Formula  Space group  System  Method  Remark  Result
Ga<sub>4</sub>N<sub>2</sub>AsSb  #25  -  hybrid DFT (HSE06)  without LO-TO splitting  highest phonon wavenumber at q = 0 (without LO–TO splitting) 652 cm-1
ZrLa<sub>2</sub>PbO<sub>6</sub>  #155  -  r2SCAN+rVV10  -  harmonic mean of the directional hole effective masses 2.086 m0
Cu<sub>2</sub>W<sub>3</sub>Ta  #65  -  HISS  -  volume 15.0 Å3/atom
CoRhSr<sub>2</sub>Si<sub>2</sub>  #115  +1.2% biaxial strain in the (001) plane  DFT (r2SCAN)  doubtful  energy relative to the unstrained structure 3.181 meV per atom
RuPtGe2Si2  R-3m  -  WC  doubtful: it includes the strain energy of another functional's geometry  ΔE<sub>f</sub> -0.29 eV atom⁻¹
C<sub>6</sub>H<sub>6</sub>Br<sub>2</sub>N<sub>2</sub>O  #2  on the lattice of C6H6I2N2O  HSE06+D3  -  calculated electronic band gap 4.09 eV
AlInPSb  #17  -  PET-MAD-S 1.6 (machine-learned potential)  -  bulk elastic modulus 58 GPa
Eu<sub>2</sub>H<sub>3</sub>Cl  #164  -  SevenNet-l3i5 (machine-learned potential)  -  volume 16.0 Å3/atom